First-principles data

r²SCAN+D3 run on amorphous germanium-arsenic-tellurium (34 at.% Ge, 5 at.% As and 61 at.% Te) (remark: a learned potential made the glass) finished: formation energy per atom (ΔEf) = 0.058 eV/atom
r²SCAN+D3 run on amorphous gallium-arsenic-tellurium (13 at.% Ga, 21 at.% As and 66 at.% Te) (remark: a learned potential made the glass) finished: formation energy per atom (ΔEf) = -0.021 eV/atom